r²SCAN run on Y3PtZn3Si2, (10-10)-oriented film, roughly 12 angstroms thick, using the ordered phase's crystallographic axes finished: N(E) within ~0.2 eV of E_F = 0.435 states/eV per atom
SevenNet-0 (machine-learned potential) run on Y5IrRhO12 [C2, #5] finished: aggregate shear-wave velocity V_S = 2.929 km/s, Θ_D (elastic) = 411.0 K
SevenNet-l3i5 (machine-learned potential) run on FeSnPb [Ima2] finished: volume = 21.0 Å³ per atom
r²SCAN run on FePt3Ni12 [I4/mmm], neutral Pt vacancy (site 1 of 2), 32-atom cell finished: average outward relaxation of the first-neighbor shell around the defect = -0.063 Å, displacement d_max of the most displaced host atom = 0.082 Å
GGA-PBEsol run on InGaZnO4 [R3m, #160], neutral Zn self-interstitial, 28-atom cell, chemical potentials of the pure elements finished: formation energy E_f = 3.59 eV
r²SCAN run on CaMnF6 [P312, #149], neutral Mn self-interstitial, 24-atom supercell finished: displacement d_max of the most displaced host atom = 0.367 Å
DFT-LDA run on α-ZrSi (remark: doubtful: it includes the strain energy of another functional's geometry) finished: ΔH_f = -1.01 eV per atom; vs experiment: formation enthalpy -37 kcal/mol (FeB type, 298 K)
r2SCAN-L run on Ca2ScPt4Al3 [P-4m2, #115] finished: N(E) within ~0.4 eV of E_F = 0.532 states/eV per atom
r²SCAN run on CoNiCu(100) [P4/nmm, #129], 4.9 Å thick film finished: E_vac − E_F = 4.41 eV
GGA-PBEsol run on SnPb2TeO4Br2 [Amm2, #38] finished: hole effective mass m_h* harmonically averaged over directions = 0.951 m_0, Voigt–Reuss–Hill shear modulus = 24.86 GPa, modulus of elasticity (Hill average) = 63.92 GPa, ω_max(Γ) of the simulation cell = 580.8 cm^-1, Voigt-Reuss-Hill Poisson ratio ν_VRH = 0.285, polycrystalline longitudinal sound velocity = 3.325 km/s
r²SCAN run on Nb3B4 [Immm], (010) surface, 6.6 Å film finished: surface energy = 3.83 J m⁻²
DFT-LDA run on Co4AgAl5(110) [P4/mmm, #123], 8.0 Å thick film finished: N(E) within ~0.2 eV of E_F = 0.627 states/eV per atom
HSE run on SnSb4Se7 [P-3m1, #164], As dopant on a Se site (site 4 of 4), 1 in every 28 substituted finished: calculated electronic gap between occupied and empty levels = 0.000 eV
r2SCAN+rVV10 run on PdCrO4(110) [I41md, #109], 4.5 Å thick film (remark: doubtful: it includes the strain energy of another functional's geometry) finished: surface energy = 0.89 J m⁻²
r2SCAN+rVV10 run on Ti3W [Cmcm, #63], neutral W vacancy, 32-atom simulation cell, W-rich chemical potentials finished: formation energy E_f = 1.40 eV
MACE-MPA-0 (machine-learned potential) run on Sr2SnO2S2 [C2/m], (010) surface, 5.7 Å film finished: surface energy = 0.82 J m⁻²
GGA-PBEsol run on GaSiGe2C3N [Pm, #6] finished: hole effective mass m_h* harmonically averaged over directions = 0.559 m_0, Voigt–Reuss–Hill shear modulus = 146.4 GPa, modulus of elasticity (Hill average) = 350.8 GPa, ω_max(Γ) of the simulation cell = 817.3 cm^-1, energy of mixing ΔE_mix (reference states: GaSi3C3N and GaGe3C3N, both in space group Pm) = 17.64 meV per atom, Voigt-Reuss-Hill Poisson ratio ν_VRH = 0.198
HSE run on Mo2RuNi(100) [I4/mmm, #139], 7.6 Å thick film finished: N(E) within ~0.2 eV of E_F = 0.624 states/eV per atom
r2SCAN+D4+SOC run on Mg2STe [R3m], (11-20) surface, 12.8 Å film finished: ionization energy = 5.66 eV
GGA-PBEsol run on six-layer hexagonal BaRuO3, Rb dopant on a Ba site (site 1 of 2), 1 in every 6 substituted finished: ΔE_sub = 3.04 eV
DFT-LDA run on Ca2LaAlN [P4/mmm, #123], neutral La-on-Ca antisite, 30-atom supercell finished: N(E) within ~0.4 eV of E_F = 0.718 states/eV per atom
PET-OMat-S (machine-learned potential) run on Ru5Rh [C2/m, #12], neutral Ru vacancy (site 5 of 5), 36-atom simulation cell, Rh-rich chemical potentials finished: formation energy E_f = 2.88 eV
SG4 run on Nb4InB2P [P-6m2], (11-20) surface, 8.2 Å film (remark: doubtful: it includes the strain energy of another functional's geometry) finished: surface energy = 2.97 J m⁻²
r2SCAN+rVV10 run on Mo4Ni3 [Cmmm, #65], Mn dopant on a Mo site (15-fold site), 1 in every 16 substituted (remark: doubtful: it includes the strain energy of another functional's geometry) finished: ΔE_sub = -0.32 eV